DFT results

- gaseous Si(OMe)2(OtBu), name: (tert-butoxo)dimethoxosilicon: binary-encounter-Bethe (BEB) theory on Hartree-Fock orbitals with an ωB97M-V threshold (remark: not checked against measurements) total electron-impact ionization cross section at 8 eV 0.105 Å², total electron-impact ionization cross section at 10 eV 0.388 Å², total electron-impact ionization cross section at 12 eV 0.640 Å², total electron-impact ionization cross section at 15 eV 2.05 Å², total electron-impact ionization cross section at 20 eV 6.44 Å², total electron-impact ionization cross section at 30 eV 13.9 Å²
- gaseous Al(vinyl)2, name: divinylaluminium: binary-encounter-Bethe (BEB) theory on Hartree-Fock orbitals with an ωB97M-V threshold (remark: not checked against measurements) total electron-impact ionization cross section at 8 eV 0.242 Å², total electron-impact ionization cross section at 10 eV 0.722 Å², total electron-impact ionization cross section at 12 eV 1.73 Å², total electron-impact ionization cross section at 15 eV 3.48 Å², total electron-impact ionization cross section at 20 eV 6.36 Å², total electron-impact ionization cross section at 30 eV 10.3 Å²
- gaseous MoCpH, name: (cyclopentadienyl)hydridomolybdenum: binary-encounter-Bethe (BEB) theory on Hartree-Fock orbitals with an ωB97M-V threshold (remark: not checked against measurements; Hartree-Fock's electronic state may differ from DFT's; a ground state's spin is unsure) total electron-impact ionization cross section at 8 eV 0.195 Å², total electron-impact ionization cross section at 10 eV 0.768 Å², total electron-impact ionization cross section at 12 eV 2.11 Å², total electron-impact ionization cross section at 15 eV 4.10 Å², total electron-impact ionization cross section at 20 eV 7.58 Å², total electron-impact ionization cross section at 30 eV 12.4 Å²
- gaseous Ni(CO)2(PH3), name: dicarbonyl(phosphine)nickel: binary-encounter-Bethe (BEB) theory on Hartree-Fock orbitals with an ωB97M-V threshold (remark: not checked against measurements; its ionization threshold is unsure; Hartree-Fock's electronic state may differ from DFT's) total electron-impact ionization cross section at 8 eV 0.0386 Å², total electron-impact ionization cross section at 10 eV 0.229 Å², total electron-impact ionization cross section at 12 eV 0.541 Å², total electron-impact ionization cross section at 15 eV 1.20 Å², total electron-impact ionization cross section at 20 eV 3.24 Å², total electron-impact ionization cross section at 30 eV 7.05 Å²
- gaseous LaCl2, name: lanthanum dichloride: binary-encounter-Bethe (BEB) theory on Hartree-Fock orbitals with an ωB97M-V threshold (remark: not checked against measurements; Hartree-Fock's electronic state may differ from DFT's) total electron-impact ionization cross section at 8 eV 0.896 Å², total electron-impact ionization cross section at 10 eV 1.60 Å², total electron-impact ionization cross section at 12 eV 2.11 Å², total electron-impact ionization cross section at 15 eV 4.19 Å², total electron-impact ionization cross section at 20 eV 7.09 Å², total electron-impact ionization cross section at 30 eV 10.1 Å²
- gaseous GeCl, name: chlorogermylidyne radical: binary-encounter-Bethe (BEB) theory on Hartree-Fock orbitals with an ωB97M-V threshold (remark: not checked against measurements) total electron-impact ionization cross section at 8 eV 0.126 Å², total electron-impact ionization cross section at 10 eV 0.568 Å², total electron-impact ionization cross section at 12 eV 0.975 Å², total electron-impact ionization cross section at 15 eV 2.16 Å², total electron-impact ionization cross section at 20 eV 3.95 Å², total electron-impact ionization cross section at 30 eV 6.02 Å²
- gaseous Sc(OMe)2, name: dimethoxoscandium: binary-encounter-Bethe (BEB) theory on Hartree-Fock orbitals with an ωB97M-V threshold (remark: not checked against measurements; Hartree-Fock's electronic state may differ from DFT's) total electron-impact ionization cross section at 8 eV 0.806 Å², total electron-impact ionization cross section at 10 eV 1.39 Å², total electron-impact ionization cross section at 12 eV 1.89 Å², total electron-impact ionization cross section at 15 eV 3.15 Å², total electron-impact ionization cross section at 20 eV 5.48 Å², total electron-impact ionization cross section at 30 eV 9.01 Å²
- gaseous Ta(OEt), name: ethoxotantalum: binary-encounter-Bethe (BEB) theory on Hartree-Fock orbitals with an ωB97M-V threshold (remark: not checked against measurements; Hartree-Fock's electronic state may differ from DFT's) total electron-impact ionization cross section at 8 eV 0.451 Å², total electron-impact ionization cross section at 10 eV 1.60 Å², total electron-impact ionization cross section at 12 eV 2.67 Å², total electron-impact ionization cross section at 15 eV 4.14 Å², total electron-impact ionization cross section at 20 eV 6.62 Å², total electron-impact ionization cross section at 30 eV 9.89 Å²
- gaseous InMe(OH2), name: aqua(methyl)indium: binary-encounter-Bethe (BEB) theory on Hartree-Fock orbitals with an ωB97M-V threshold (remark: not checked against measurements) total electron-impact ionization cross section at 8 eV 0.342 Å², total electron-impact ionization cross section at 10 eV 1.11 Å², total electron-impact ionization cross section at 12 eV 1.80 Å², total electron-impact ionization cross section at 15 eV 2.96 Å², total electron-impact ionization cross section at 20 eV 4.97 Å², total electron-impact ionization cross section at 30 eV 7.62 Å²
- gaseous W(CO)2(NO), name: dicarbonyl(nitrosyl)tungsten: binary-encounter-Bethe (BEB) theory on Hartree-Fock orbitals with an ωB97M-V threshold (remark: not checked against measurements; Hartree-Fock's electronic state may differ from DFT's) total electron-impact ionization cross section at 8 eV 0.100 Å², total electron-impact ionization cross section at 10 eV 0.556 Å², total electron-impact ionization cross section at 12 eV 1.39 Å², total electron-impact ionization cross section at 15 eV 2.58 Å², total electron-impact ionization cross section at 20 eV 4.71 Å², total electron-impact ionization cross section at 30 eV 8.60 Å²
- gaseous Ga(acac)2, name: bis(acetylacetonato)gallium: binary-encounter-Bethe (BEB) theory on Hartree-Fock orbitals with an ωB97M-V threshold (remark: not checked against measurements) total electron-impact ionization cross section at 8 eV 0.835 Å², total electron-impact ionization cross section at 10 eV 1.30 Å², total electron-impact ionization cross section at 12 eV 2.12 Å², total electron-impact ionization cross section at 15 eV 3.96 Å², total electron-impact ionization cross section at 20 eV 9.45 Å², total electron-impact ionization cross section at 30 eV 18.7 Å²
- gaseous AlH(tBu), name: (tert-butyl)hydridoaluminium: binary-encounter-Bethe (BEB) theory on Hartree-Fock orbitals with an ωB97M-V threshold (remark: not checked against measurements) total electron-impact ionization cross section at 8 eV 0.268 Å², total electron-impact ionization cross section at 10 eV 0.786 Å², total electron-impact ionization cross section at 12 eV 1.46 Å², total electron-impact ionization cross section at 15 eV 2.96 Å², total electron-impact ionization cross section at 20 eV 6.34 Å², total electron-impact ionization cross section at 30 eV 11.0 Å²